Calculated properties

Sc4Rh3Ge (Pmmm) was studied in r²SCAN, where its avg. Bader vol. (Sc) equals 10.4 Å³, its avg. Bader vol. (Rh) equals 23.8 Å³ and its avg. Bader vol. (Ge) equals 23.5 Å³.
Within r²SCAN, CaPd2In7 (I4/mmm) is found to have an avg. Bader vol. (Ca) of 14.1 Å³, an avg. Bader vol. (Pd) of 22.2 Å³ and an avg. Bader vol. (In) of 24.8 Å³.
Within r²SCAN, chopinite Mg3(PO4)2 (P2_1/c) is found to have an avg. Bader vol. (Mg) of 4.9 Å³, an avg. Bader vol. (P) of 2.7 Å³ and an avg. Bader vol. (O) of 14.7 Å³.
Ta2S8I (I422) was studied in r2SCAN+rVV10, where its avg. Bader vol. (Ta) equals 11.8 Å³, its avg. Bader vol. (S) equals 23.8 Å³ and its avg. Bader vol. (I) equals 42.1 Å³.